Computed values

bare silicon (111) in the adatom and rest-atom (2×2) reconstruction, S atom (in SH; bonded to H, and to Si of the surface) of reacted H2S (split into SH (on Si) and H (on Si)), surface concentration Γ = 0.65 nm⁻² / PBEsol ΔSCF on r2SCAN+rVV10 geometries (remark: its lab check passed, but had no case like this; the real surface's full reconstruction is left out; other products may be lower) / S 2p3/2 BE (vs. E_vac of the adsorbate-free surface, one-point calibration to experiment) 167.22 eV
hafnon (HfSiO4), silicon-on-hafnium antisite complexed with a silicon-on-hafnium antisite, charge +3, spin 3/2, about C1 symmetry, nucleus: Si with 4 O at 1.60 to 1.67 Å, part of the defect, 4.03 Å from the atom with the most spin / PBEsol on HSE06 geometries (remark: the isotropic part lacks core polarization) / isotropic part of the ²⁹Si hyperfine tensor 0.19 MHz / ²⁹Si dipolar hyperfine coupling T (A∥ = a_iso + 2T) -0.14 MHz
freestanding WSe2 monolayer with adsorbed SiHCl3, adsorbed as the whole molecule, 0.66 per square nanometre / r2SCAN+rVV10 (remark: not checked against measurements) / E_ads (negative for stable adsorption) -0.37 eV
a shorted capacitor of polar (Pca21) Hf0.5Zr0.5O2 (001) between O-ended RuO2(100) electrodes, 8 cation planes thick, ordered alloy, rutile RuO2 strained to fit the film, abrupt single-domain model, polarization counted from cubic fluorite, with 1/2 O added and 1/2 H added for each outermost cation at its top interface, polarized toward the top interface / PBEsol with a finer k-mesh on r2SCAN+rVV10 geometries (remark: the same calculation in HSE06 missed its lab check; sensitive to spin) / Schottky barrier for electrons ΦBn (P away from the contact) 3.22 eV / Schottky barrier for electrons ΦBn (P toward the contact) 3.36 eV / depth of the valence-band maximum below the electrode Fermi level (P away from the interface) 0.87 eV / p-type SBH (polarization into the interface) 0.73 eV